DFT results

| crystal | space group | method | result |
|---|---|---|---|
| La4RuTe3 | P2/c, monoclinic | r²SCAN+rVV10 | electrons per atom (filled shells, Te 5s) 1.6; band centre from the Fermi level (filled shells, Te 5s) -11.75 eV; electrons per atom (filled shells, Te 5p) 4.5; band centre from the Fermi level (filled shells, Te 5p) -3.47 eV |
| Br3CsHg | C2/c, monoclinic | r²SCAN+rVV10 | mean electron effective mass 0.49 electron masses |